Calculated properties

With PBEsol, we obtain for the (11-20) surface of Co2NiSi3 [P-3m1] (7.8 Å film) a work function of 4.90 eV.